Calculated properties

Q: What does PBEsol ΔSCF on r2SCAN+rVV10 geometries give for a Si atom (in C7H20NSi, which has no bond to the surface; bonded to 3 C and N) of reacted SiMe3(NEt2) (turned into C7H20NSi (with H from the slab, with no bond to the surface)) on SiO2 (amorphous, 4.1 surface OH per nm²) (coverage 0.69 per nm²) (remark: its lab check passed, but had no case like this; one small patch, and a learned potential made the glass; the surface is metastable, as it has a lower form; other products may be lower)?
A: The Si 2p3/2 BE (vs. E_vac of the adsorbate-free surface, one-point calibration to experiment) is 106.75 eV and the Si 2p3/2 core-level shift with respect to the substrate line is -1.84 eV.

Task: estimate the PBEsol ΔSCF on r2SCAN+rVV10 geometries result for a surface Si atom (bonded to H and 3 Si; 0.3 Å below the adsorbate-free surface's top heavy atom) beside reacted trisilylamine (split into H8NSi3 (on Si) and H (on Si)) on clean Si(100)-p(2×2) with buckled dimers (coverage 0.85 per nm²) (remark: its lab check passed, but had no case like this; other products may be lower).
Answer: Si 2p3/2 BE (vs. E_vac of the adsorbate-free surface, one-point calibration to experiment) 104.42 eV and Si 2p3/2 core-level shift with respect to the substrate line 0.08 eV

Q: What does RPBE ΔSCF on r2SCAN+rVV10 geometries give for a surface Si atom (bonded to 4 Ni and Si, and to O of the adsorbate; level with the adsorbate-free surface's top heavy atom) beside reacted WOCl4 (split into Cl3OW (on Ni and Si) and Cl (on Si)) on bare NiSi(010), in the setting Pnma, whose b is the shortest axis (coverage 0.89 per nm²) (remark: its lab check passed, but had no case like this; the thin slab distorts; the surface is metastable, as it has a lower form; other products may be lower)?
A: The Si 2p3/2 core-level binding energy relative to EF (calibrated against one experimental peak) is 99.96 eV and the Si 2p3/2 core-level shift with respect to the substrate line is 0.28 eV.